| Formula | Space group | Case | Functional | Remark | Result |
|---|---|---|---|---|---|
| α-Al2O3 | R-3c | Cl on O's site next to interstitial H, charge +1, spin 1/2, about C1 symmetry, nucleus: O with 4 Al at 1.86 to 2.00 Å and 1 H at 2.04 Å, 2.04 Å from the atom with the most spin, mean of 2 alike | r2SCAN on HSE06 geometries | this charge is never the stable one; in a test radical the isotropic part was over 25% off the all-electron value | a$_{iso}$(¹⁷O) -44.0 MHz; ¹⁷O axial hyperfine parameter b with A∥ = a + 2b -10.6 MHz |
| hexafluorobutadiene adsorbed on bare Cu2O(111) | - | coverage 0.81 per nm², intact | ωB97M-V//r2SCAN+rVV10 | not checked against measurements; the surface is metastable, as it has a lower form; a bond of the surface opens | adsorption energy (negative if bound) -2.18 eV |
| gaseous Ru(MeCp)H⁻ | - | doublet, anion of: hydrido(methylcyclopentadienyl)ruthenium | ωB97X-D3(BJ) | a ground state's spin is unsure | Hirshfeld charge q(Ru) -0.02 e; methylcyclopentadienyl ligand charge (Hirshfeld) -0.71 e; Hirshfeld charge q of the H atom bonded only to the central Ru -0.27 e; unpaired spin population on ruthenium from Hirshfeld analysis 0.88; Hirshfeld ρ$_{spin}$(MeCp) 0.10; unpaired spin population on the terminal H of the central Ru from Hirshfeld analysis 0.02 |
| CH$_{2}$CO* fragmentation step giving CH$_{2}$* + CO* on an Mo(110) slab | - | - | rev-vdW-DF2 | this method missed its lab check | barrier height from the adsorbed reactant to the transition state 0.71 eV; transition-state level on the energy profile, with the gas-phase reactant as zero -2.11 eV |
| AlN | P6$_{3}$mc | ordered substitutional alloy with C occupying 1/8 of the Al sites, wurtzite structure, neutral Al7CN8 cell of symmetry P3m1, in shear on (10-10) along [-12-10], other stresses relaxed | DFT (r2SCAN) | run without spin, though a magnetic state lies lower at the highest stress | d(Al–N) of the most stretched bond at shear strain γ = 0% 1.991 Å; d(Al–N) of the most stretched bond at shear strain γ = 1.4% 1.997 Å; d(Al–N) of the most stretched bond at shear strain γ = 3.5% 2.009 Å; d(Al–N) of the most stretched bond at shear strain γ = 7% 2.034 Å; d(Al–N) of the most stretched bond at shear strain γ = 10.5% 2.065 Å; d(Al–N) of the most stretched bond at shear strain γ = 14% 2.101 Å |
| bixbyite Y$_{2}$O$_{3}$ | - | Hf on the Y site, charge +1, on the Y site with 6 O at 2.25 to 2.33 Å, atom: Y with 6 O at 2.26 to 2.37 Å, 3.5 Å from the defect | PBEsol ΔSCF on r2SCAN geometries | such values missed their lab check, which had only other elements | yttrium 3d core-electron binding energy minus its value at the same site in the defect-free lattice 0.35 eV; Y 3d core-level binding energy shift relative to the average over Y sites in the perfect crystal 0.43 eV |
| RhAl | Pm-3m | freestanding [100]-oriented nanowire, 0.82 nm in diameter,, 12 atoms per repeat, as Al6Rh6 | PBEsol + non-self-consistent spin-orbit coupling on rescaled r2SCAN geometries | - | Fermi-level DOS per atom 0.458 states/(eV atom) |
| h-BN-like Zn$_{0.67}$Mg$_{0.33}$O with 12.5% Ga and 6.25% compensating vacancies on the cation sublattice, constrained to be planar | - | stress-free, one quasi-random Zn23Mg16Ga6O48 cell | HSE06 on r2SCAN+rVV10 geometries | this method missed its lab check | computed band gap (counting any defect levels) 3.0 eV |
| gaseous AlMeEt | - | name: ethyl(methyl)aluminium | ωB97M-V//ωB97X-D3(BJ) | - | adiabatic IE 5.95 eV |
| LuAg2 | I4/mmm | r2SCAN structure | HSE06 + Boltzmann transport with a constant mean free path | the same calculation in r2SCAN missed its lab check | apparent carrier concentration from the magnitude of the mean Hall coefficient at 295 K 8.34 ×10²² cm⁻³; μ$_{H}$/λ at 295 K (mean free path λ in nm) 0.459 cm2/V·s |
| clean TiN(100) surface | - | C atom (bonded to 3 H and O) of intact adsorbed SiMe3(OMe), coverage 0.86 per nm² | PBEsol ΔSCF on r2SCAN+rVV10 geometries | not checked against measurements; the hole is probably overscreened in this small cell | core-level C 1s binding-energy shift (relative to C bonded to 3 H and O in gaseous SiMe3(OMe), after adding the adsorbate-free surface's work function) -1.64 eV |
| the aqueous conversion of [VOF(OH)2] (tetrahedral, singlet) to [VO2F(H2O)3] (octahedral, singlet) | - | balanced by liquid water | LC-ωPBE-D3(BJ)/SMD//B3LYP-D4 with no outer waters | not checked against measurements | ΔG⦵ at 25 °C 37.2 kJ/mol |
| amorphous Ga-Zn oxide (Ga:Zn = 5:1) | - | O atom (neighbours Ga at 1.82 Å (which has 4 O), Ga at 1.91 Å (4 O), Ga at 2.06 Å (6 O); 2.67 Å from the defect) at an O vacancy (charge 0; the missing O was bonded to 3 Ga; nearest metals Ga at 1.6 Å, Ga at 1.6 Å, Ga at 2.3 Å, Ga at 3.3 Å and Ga at 3.7 Å) | LAK on r2SCAN geometries | such values missed their lab check; a learned potential made the glass | ¹⁷O quadrupole coupling constant (C_Q) 5.21 MHz; η$_{Q}$ 0.37 |
| a-In–Ga–Zn–O with cation ratio In:Ga:Zn = 5:1:3 | - | In atom (with a share of the trapped electrons; neighbours O at 2.11, 2.16, 2.20 and 2.42 Å; nearest metal In at 2.92 Å; 1.77 Å from the defect) at an O vacancy (charge 0; the missing O was bonded to 3 In and 1 Zn; nearest metals In at 1.7 Å, In at 1.8 Å, In at 2.7 Å, Zn at 2.7 Å and In at 3.6 Å) | LAK ΔSCF on r2SCAN geometries | not checked against measurements; a learned potential made the glass | In 3d core-level binding energy shift relative to the In average in the defect-free film -0.19 eV |
| amorphous SiO2 with 4.1 OH per nm² | - | reaction O-H* + AlMe2(OiPr) → O-AlMe2* + iPrOH (AlMe2(OiPr) = isopropoxodimethylaluminium) at a full inhibitor layer of (dimethylamino)trimethylsilane (bound by SiMe3(NMe2) + H* → SiC3H9* + C2H7N; 2.8 per nm²), less one molecule per cell,, 1.45 nm² cell | optB88-vdW//r2SCAN+rVV10 | not checked against measurements; one patch of a glass that a learned potential made; the slab has a lower form | reaction energy from the separated reactants to the adsorbed products -1.55 eV; reaction energy from the separated reactants to the separated products -0.83 eV |
| aminated monoclinic HfO$_{2}$(001) slab with 3.8 NH$_{2}$ and 3.8 OH per nm², both in bridge sites | - | O atom (in C2H3O2; bonded to C, and to 2 Hf of the surface) of reacted acetic acid (split into C2H3O2 (on Hf) and H (on N)), coverage 0.95 per nm² | PBEsol ΔSCF on r2SCAN+rVV10 geometries | its lab check passed, but had no case like this; the surface is metastable, as it has a lower form; other products may be lower | O 1s XPS peak position on a binding-energy scale zeroed at the adsorbate-free surface's vacuum level and calibrated with one measured line 536.48 eV; binding energy offset of the oxygen 1s photoemission peak from the substrate's own peak 1.66 eV |
| H adatom on free-standing monolayer h-BN | - | - | hybrid DFT (HSE06) | such sites, shapes and spins missed their lab check | N_↑ − N_↓ (q = -1) 0.0 Bohr magnetons; separation between the H atom and its closest neighbour, B, for q = -1 1.24 Å; Bader charge of H for the defect in charge state -1 -0.66 e |
| a-In–Ga–Zn–O with cation ratio In:Ga:Zn = 1:2:1 | - | hydroxyl's O at an O vacancy holding two H (charge +2) | HSE06 ΔSCF on r2SCAN geometries | a learned potential made the glass; some sites include a lasting rearrangement of the glass | 1σ spread of the O 1s core-level binding-energy shift over 4 sites 0.52 eV |
| gas-phase dissociative ionization e⁻ + SeCl(NEtMe) → SeCl + NEtMe⁺ (rearranged) + 2 e⁻ | - | - | PBE0-D3(BJ)//ωB97X-D3(BJ) | not checked against measurements | E$_{th}$ (thermochemical, 0 K) 7.54 eV |
| low-density a-InGaZnO$_{4}$ (ρ = 4.75 g/cm³) | - | O atom (bonded to 1 In and 2 Zn; to 1 In and 3 Zn without the defect; 1.69 Å from the defect) at interstitial H (charge -1; as a hydroxyl; nearest metals Ga at 2.4 Å, In at 2.5 Å, Zn at 2.7 Å, In at 2.9 Å and In at 3.0 Å) | LAK on r2SCAN geometries | such values missed their lab check; a learned potential made the glass; metals trap two of the electrons, and in HSE06 such forms are almost never as stable as charge +1 | ¹⁷O quadrupole coupling constant (C_Q) 2.97 MHz |
| He + Ne system (two neutral atoms in free space) | - | lowest electronic state found, spin-unrestricted | scalar-relativistic r2SCAN | - | S² expectation value at an internuclear distance of 0.25 Å 0.00; S² expectation value at an internuclear distance of 0.3 Å 0.00; S² expectation value at an internuclear distance of 0.35 Å 0.00; S² expectation value at an internuclear distance of 0.4 Å 0.00; S² expectation value at an internuclear distance of 0.45 Å 0.00; S² expectation value at an internuclear distance of 0.5 Å 0.00 |
| a-In–Ga–Zn–O with cation ratio In:Ga:Zn = 1:3:2 | - | O atom (neighbours Ga at 1.87 Å (which has 4 O), Ga at 1.91 Å (4 O), Zn at 2.04 Å (4 O)), defect-free, quenched sample 2, 1 eV broadening, energy scale calibrated to ZnO's measured peak | r2SCAN with a full core hole | such values missed their lab check; a learned potential made the glass | onset energy of the oxygen K-edge NEXAFS spectrum at the 0.25 Mb level 532.62 eV; E$_{centroid}$ (O K-edge XAS, 528–548 eV) 538.36 eV; photon energy of the 1st of 3 absorption maxima at the oxygen K edge 534.8 eV; energy of the 2nd of 3 maxima in the oxygen K-edge X-ray absorption spectrum 538.0 eV; O K-edge photoabsorption peak location (no. 3 of 3) 543.6 eV |
| β-Si$_{3}$N$_{4}$ | - | vacancy on the Si sublattice, charge -4, atom: N with 2 Si at 1.58 to 1.59 Å, 1.6 Å from the defect | PBEsol ΔSCF on r2SCAN geometries | such values missed their lab check | nitrogen 1s core-electron binding energy minus its value at the same site in the defect-free lattice -4.52 eV; N 1s core-level binding energy shift relative to the average over N sites in the perfect crystal -4.81 eV |
| the reaction N(CH3)2* → CH3NCH2* + H* on Mo/N-terminated β-Mo2N(001) | - | - | harmonic transition-state theory on r2SCAN+rVV10//rev-vdW-DF2 | the same calculation in rev-vdW-DF2 missed its lab check on barriers | log10(k$_{1}$/s⁻¹), forward step, T = 200 °C 8.4; log10(k$_{1}$/s⁻¹), forward step, T = 300 °C 9.1; log10(k$_{1}$/s⁻¹), forward step, T = 400 °C 9.7; log10 of the reverse rate constant in s⁻¹ at 300 °C, per site at unit coverages 2.4 |